We ran HSE06 on AgAuCl₆ (P312) and found that its volume is 24.9 Å³/atom.